Computed values

Formula, Symmetry, Case, Theory, Remark, Result
HI adsorbed on Mo(110) already carrying 12.5 CO adsorbates per square nanometre, -, 1.12 nm² of surface per periodic cell, r²SCAN+rVV10//rev-vdW-DF2, the same calculation in rev-vdW-DF2 missed its lab check on clean surfaces; an adsorbed state may be short-lived; it binds differently on the clean surface, ΔΔE_ads vs. clean surface (positive = weaker binding) 0.85 eV
zinc-blende BN, -, "C-for-B substitution neighboring a Mg-for-B substitution, ground-state structure at each charge state q", HSE06, not checked against measurements, "defect relaxation volume for q = 0 8.5 Å³; minimum dE_f/dε over defect orientations for biaxial tensile strain in the (001) plane, charge state 0 -361 meV/%; upper bound over defect orientations of the formation energy change per unit tensile biaxial strain in the (001) plane, defect charge 0 -319 meV/%; minimum ∂E_form/∂ε over orientations, uniaxial tension along [110] with lateral relaxation, charge state 0 -200 meV/%; rate of change of the formation energy with uniaxial-stress tensile strain along [110], q = 0, highest value over orientations -155 meV/%"
Nb, Im-3m, Ir migration by the interstitial mechanism, optB86b-vdW on r²SCAN geometries, the same calculation in r2SCAN missed its lab check, "E_saddle,max − E_sub 4.01 eV"
gas-phase reaction Ru(C2H5)Cp(CO)2 + Si(CH3)(OSiH3)3 → Ru(C2H5)(CH3)(CO)2 + Si(OSiH3)3(cyclo[CHCHCHCHCH]), -, second reactant: a molecular model of a methyl; surface modeled: a low-k organosilicate, ωB97X-D3(BJ), -, newly formed Si–C bond distance in product 2 1.87 Å; Mayer bond order of the new Si-C bond in the second product 0.98; net charge on the second product's reaction-site silicon from Hirshfeld population analysis 0.56 e
Se vacancy with added F near the interface of amorphous Al2O3 on monolayer WSe2, -, "located in the single layer of WSe2, 1.6 Å off interface #1", r²SCAN+rVV10, one site in one model; not checked against measurements, "binding energy (positive if bound) relative to a free F atom, Fermi level at the CBM of monolayer WSe2 6.04 eV"
one carbon atom introduced into the amorphous Ta75Si25 structure, -, "one supercell, lowest-energy site, neighbors Ta 2.11, Ta 2.12, Ta 2.19, Ta 2.21, Ta 2.29, Ta 2.31 Å, no zero-point energy", r²SCAN, not checked against measurements; a learned potential made the glass, E_s at the most stable site per atom (diamond reference) -1.57 eV
reaction Zr(N(CH3)2)2* + H* → Zr(N(CH3)2)* + HN(CH3)2* on Al-terminated D023-ZrAl3(110), -, -, rev-vdW-DF2, this method puts whole depositions too far uphill, ΔE_r (each adsorbed species calculated separately) 0.66 eV
gallium nitride (GaN), -, "As-for-N substitution neighboring a Be-for-Ga substitution, charge -1, atom: As with 1 Be at 2.12 Å and 3 Ga at 2.26 Å, part of the defect", HSE06 ΔSCF on r²SCAN geometries, such values missed their lab check, As 3d XPS chemical shift vs. As on the Ga site (q = +2) -5.98 eV
the aqueous oxidation of the Si-Si bond of Si(SiH3)3-SiH3 (a cluster model of silicon) by peracetic acid with HF, -, "3 further explicit waters, etchant at 1 mol/L, its parts already together, multistep oxidation", PBE0-D3(BJ)/SMD//B3LYP-D4, this method missed its lab check; the change with temperature is unreliable, log10 of the pseudo-first-order Eyring rate constant per bond in s⁻¹ at 80 °C and 1 mol/L preassociated etchant -4.2
Si, -, "substitutional In impurity neighboring the Fe interstitial, ground-state structure at each charge state q", HSE06, -, "thermodynamic transition level ε(+1/0) relative to the valence band maximum at a hydrostatic volumetric strain of -1.5% 0.152 eV; thermodynamic transition level ε(+1/0) relative to the valence band maximum at a hydrostatic volumetric strain of +1.5% 0.186 eV; ε(+1/0) − E_VBM at -2% (001) biaxial strain, lowest-energy orientation 0.067 eV; ε(+1/0) − E_VBM at +2% (001) biaxial strain, lowest-energy orientation 0.043 eV; defect level E(+1/0) − E_v in the most stable orientation, uniaxially stressed along [110] to -1% strain 0.109 eV; defect level E(+1/0) − E_v in the most stable orientation, uniaxially stressed along [110] to +1% strain 0.145 eV"
reaction 5 Mo(N(CH3)2)4(g) + 3 SiH4(g) → Mo5Si3(s) + 16 HN(CH3)2(g) + 4 CH3NCH2(g), -, -, r²SCAN+rVV10//rev-vdW-DF2, "this method missed its lab check, putting depositions too far uphill", "ΔE_elec of reaction -7.26 eV; Gibbs reaction energy at 200 °C, all gases at 1 bar each -15.43 eV; Gibbs reaction energy at 300 °C, all gases at 1 bar each -17.26 eV; Gibbs reaction energy at 400 °C, all gases at 1 bar each -19.06 eV"
"SrO-terminated tetragonal SrTiO3(001), initially clean, with 5.0 HCl nm⁻² adsorbed", -, "removal of one surface atom as SrCl2(g), simulation cell with a 1.21 nm² cross-section parallel to the surface", rev-vdW-DF2//r²SCAN+rVV10, "not checked against measurements; a rebuilt layer, which a real surface needn't reach; an upper bound", "removal energy of the most easily removed site found, with surface species providing any ligands 3.97 eV"
interstitially incorporated Ru in amorphous GeSe, -, "total cell charge 0, mean over cells of the lowest-energy site", r²SCAN, a learned potential made the glass, Bader charge on the Ru atom -0.06 e; N↑ − N↓ 0.0 Bohr magnetons
vanadium silicide (VSi2), P6222, "freestanding [0001]-oriented nanowire, 0.95 nm in diameter,, 36-atom V12Si24 repeat unit", PBEsol on rescaled r²SCAN geometries, this method missed its lab check on elements' work functions, work function Φ 4.36 eV
SrF2 (bulk), Fm-3m, etch reaction SrF2(s) + 2 HBr(g) → SrBr2(g) + 2 HF(g), RPBE//r²SCAN+rVV10, only r2SCAN+rVV10 has a lab check's verdict, "overall reaction energy, normalized per atom removed 2.65 eV"
Li substituting for Ti in amorphous TiB2, -, unweighted average over sites, RPBE on r²SCAN geometries, not checked against measurements; a learned potential made the glass; other atoms move most in some hops; some hops end in hardly any well; sites were chosen for an easy hop of the host's atom, "E_m (hop into adjacent Ti vacancy) 0.56 eV; difference in vacancy-mediated diffusion activation energy from Ti self-diffusion, taken as barrier difference less vacancy binding energy -1.11 eV"
amorphous InGaZnO4 (cooled at 3 K/ps), -, "O atom (neighbours Ga at 1.88 Å (which has 4 O), Ga at 1.92 Å (3 O), Ga at 1.96 Å (5 O); 5.45 Å from the defect) at an O vacancy holding one H (charge 0; as H on metal; the missing O was bonded to 1 In and 2 Ga; nearest metals Ga at 1.8 Å, Ga at 2.2 Å, In at 2.4 Å, In at 3.2 Å and In at 3.7 Å)", HSE06 on r²SCAN geometries, not checked against measurements; a learned potential made the glass; it may ionize in a larger cell; this form is never the stable one in HSE06, ¹⁷O Fermi contact term -101 MHz; ¹⁷O hyperfine tensor eigenvalue closest to zero -89.0 MHz; ¹⁷O hyperfine tensor eigenvalue of second-largest magnitude -89.0 MHz; ¹⁷O hyperfine tensor eigenvalue of greatest magnitude -124 MHz
reactant complex of the gas-phase ligand exchange Hf(N(CH3)2)4 + Al(CH3)3 → Hf(N(CH3)2)3(CH3) + Al(N(CH3)2)(CH3)2, -, total electron spin 0, PW6B95-D3(BJ)//ωB97X-D3(BJ), not checked against measurements, "H_rel (298 K, separated reactants as zero) -131.6 kJ/mol"
"bare Si0.5Ge0.5(100), with buckled dimers (p(2×2))", -, "Al atom (in CH3AlCl; bonded to C and Cl, and to Ge of the surface) of reacted AlMe2Cl (split into CH3AlCl (on Ge and Si) and CH3 (on Si)), coverage 0.82 per nm²", HSE06 ΔSCF on r²SCAN+rVV10 geometries, not checked against measurements; one random arrangement of the alloy; other products may be lower, Al 2p3/2 binding energy shift relative to Al bonded to 2 C and Cl in gas-phase AlMe2Cl -1.18 eV
adatom of Ni on free-standing puckered monolayer GeSe, -, -, r²SCAN+rVV10, the same atoms are lower as another defect; not checked against measurements, binding energy of the free neutral atom to the sheet (positive if bound) 3.56 eV
Al2MgO4 spinel, Fd-3m, Zr-for-Mg substitution, r²SCAN with HSE06 band edges, a further charge may be stable, highest stable charge state 2 e; lowest stable net charge 0.00 e
SiH3SiH2SiH2 on F-precovered (12.3 F/nm²) Ru/Si-terminated CsCl-type RuSi(110), -, 0.97 nm² of surface per periodic cell, rev-vdW-DF2, the surface itself rearranges; the layer rearranges into a lower form than its reference; an adsorbate has partly split; an adsorbed state may be short-lived; the layer has a lower arrangement that the search missed; may include a further rebuilding of the surface, "d_min(Si–Ru), adsorbate Si to surface Ru 2.37 Å; nearest-neighbour distance from adsorbate Si to surface Si 2.70 Å; d_min(H–Ru), adsorbate H to surface Ru 1.66 Å; d_min(H–Si), adsorbate H to surface Si 1.85 Å; longest intra-adsorbate Si-H bond length 1.88 Å; longest Si–Si bond in the adsorbed species 2.90 Å"
α-cristobalite SiO2(101) at a hydroxyl coverage of 4.9 nm⁻² (one OH per silanol Si), -, "reaction O-SnBr3* + H2O → O-SnBr2(OH)* + HBr (co-reactant's ligand exchange; following O-H* + SnBr4 → O-SnBr3* + HBr; the grafted Sn is bonded to one O of the surface), calculated in a cell of 1.63 square nanometers", HSE06-D3(BJ)//r²SCAN+rVV10, r2SCAN+rVV10 missed its lab check on barriers, "reaction barrier with respect to the adsorbed initial state 1.15 eV; transition state energy E_TS referenced to the non-interacting reactants 0.25 eV; reverse activation energy relative to the adsorbed products 0.10 eV; effective activation barrier E_eff (maximum height of any state above any preceding state, desorption included) 1.55 eV"
"(Ba, Nb) co-doped monoclinic ZrO2 (P21/c) with 6.25% Ba and 12.5% Nb on the cation sites", -, "zero external stress, random alloy modelled by one Zr26Nb4Ba2O64 SQS", HSE06, the monoclinic phase is strongly distorted, "ε_r^S (static, mean) 23.2; minimum principal static dielectric constant (clamped, constant strain) 18.0; middle principal static relative permittivity at fixed strain 24.2; maximum principal value of the clamped static dielectric tensor (constant strain) 27.4"